{"compound": "monoclinic BeZnTeS", "space_group": "Cm", "method": "HSE06", "theoretical band gap [eV]": 2.39}
{"compound": "monoclinic CsRbAg6Te3S", "space_group": "Cm", "method": "HSE06", "bulk modulus B0 [GPa]": 9}
{"compound": "Li2O", "space_group": "P42/mnm", "system": "(001) surface, 4.6 Å film", "method": "HISS", "ionization energy [eV]": 6.18}
{"compound": "monoclinic ScTa5Nb10C8", "space_group": "Cm", "system": "far pair", "method": "CHGNet 0.3.0 (machine-learned potential)", "pair interaction energy (negative = attractive) [eV]": 0.007}
{"compound": "Nb7Au", "space_group": "P4/mmm", "method": "r²SCAN", "unit-cell parameter a [Å]": 6.523, "c lattice constant [Å]": 3.365}
{"compound": "La5NS4", "space_group": "I4/mmm", "method": "r2SCAN+SOC", "remark": "doubtful: it includes the strain energy of another functional's geometry", "E_f [eV/atom]": -2.22}
{"compound": "orthorhombic YZr5In6", "space_group": "Immm", "method": "PBEsol", "density of states within about 0.4 eV of the Fermi energy [states/eV per atom]": 0.725, "polycrystalline shear modulus in the Voigt-Reuss-Hill approximation [GPa]": 47.34, "E_Hill [GPa]": 121.8, "VRH Poisson's ratio": 0.287, "longitudinal wave speed cL in a polycrystal [km/s]": 4.499, "speed of sound (shear waves, polycrystal) [km/s]": 2.460}
{"compound": "tetragonal Mn2CoNi", "space_group": "I-4m2", "system": "(100) surface plane, 5.2 Å film", "method": "PBEsol", "remark": "doubtful", "mean NN distance [Å]": 2.376, "slab thickness between the outermost nuclei [Å]": 3.582, "minimum nearest-neighbour distance [Å]": 2.330}